First-principles data

r2SCAN shifted to the HSE06 gap gives CeCuSbH (P3m1) a refractive index in the long-wavelength limit of 4.00, an electronic contribution to the dielectric constant of 16.0, a n(589 nm) of 4.82, a long-wavelength birefringence of 0.059, a birefringence at 589 nm of 0.336 and a direct optical absorption onset E_onset at 1 μm⁻¹ of 1.26 eV.